Computed values

Calculations on a 2D sheet of nickel gallium selenide Ni5GaSe2 (#139) (2 monolayers) with optB86b-vdW yield a work function of 4.9 eV.